First-principles data

With HSE06, we obtain for ordered AlP<sub>0.25</sub>As<sub>0.25</sub>Sb<sub>0.5</sub>(010) in Cm (8.3 Å slab) a calculated smallest valence-to-conduction band gap at the same k-point of 1.887 eV. Calculations on β-CSi(110) (H-terminated 6.2 Å slab) with PBE0@PBE yield a conduction band minimum below the vacuum level of 2.03 eV.